A gain peak (mostly the Si-O stretch of O bonded to Hf and Si) in the infrared difference spectrum (after less before, reacting groups only, field normal to the surface, 20 cm-1 line width) of the step (O)2Hf(NEtMe)2* + H2O → (O)2Hf(NEtMe)(OH)* + HNEtMe (earlier: Hf(NEtMe)4 binds at O-H and loses NEtMe as HNEtMe, then the grafted group loses NEtMe as HNEtMe to another O-H) on amorphous SiO2 with 4.1 OH per nm² (1.5 nm² cell) was studied in r2SCAN+rVV10 (remark: not checked against measurements; one small patch, and a learned potential made the glass; the product may have lower forms), where its increase in infrared intensity per cell (equivalent single line of the same height) equals 63 km/mol.
Within r2SCAN+rVV10, a gain peak (mostly the antisymmetric N-C stretch of CH3 bonded to N) in the infrared difference spectrum (after less before, reacting groups only, field normal to the surface, 20 cm-1 line width) of the step O-H* + Hf(NMe2)4 → O-Hf(NMe2)3* + HNMe2 on β-Si<sub>3</sub>N<sub>4</sub>(0001) covered with OH (6.0 nm⁻²) and NH (6.0 nm⁻²) (cell area 1.5 nm²) (remark: not checked against measurements; the product may have lower forms) is found to have an increase in infrared intensity per cell (equivalent single line of the same height) of 23 km/mol.
Within r2SCAN+rVV10, a gain peak (mostly the umbrella of CH3 bonded to Si) in the infrared difference spectrum (after less before, reacting groups only, field normal to the surface, 20 cm-1 line width) of the step SiH3CH3(g) → SiH3* + CH3* (at two bonded surface atoms (bare Si and bare Si)) on otherwise H-passivated (110) surface of Si (cell area 1.3 nm²) (remark: not checked against measurements; the product may have lower forms) is found to have an increase in infrared intensity per cell (equivalent single line of the same height) of 5.1 km/mol.